Computed values

| compound | case | theory | remark | ¹⁷O C_Q [MHz] | quadrupolar asymmetry parameter η$_{Q}$ |
|---|---|---|---|---|---|
| amorphous InGaZnO$_{4}$ (a-InGaZnO$_{4}$) | O atom (bonded to 2 In and 1 Ga; 2.77 Å from the defect) at an O vacancy (charge +2; the missing O was bonded to 2 In and 1 Ga; nearest metals In at 2.3 Å, In at 2.5 Å, Ga at 3.0 Å, In at 3.2 Å and Ga at 3.4 Å) | r²SCAN | such values missed their lab check; a learned potential made the glass | 5.22 | 0.48 |